Calculated properties

Q: What does HSE06 ΔSCF on r2SCAN+rVV10 geometries give for a surface Mg atom (bonded to 5 O, and to F of the adsorbate; 0.1 Å above the adsorbate-free surface's top heavy atom; one of 4 alike) beside the adsorbed product of the step WF6 → WF5* + F* on clean MgO(100) (θ = 0.71 nm⁻²) (remark: its lab check passed, but had no case like this; its calibration, in a metal, may not carry over; the product may have lower forms)?
A: The core-level Mg 2p3/2 binding energy (from the vacuum level of the adsorbate-free surface, calibrated to one measured line) is 53.87 eV.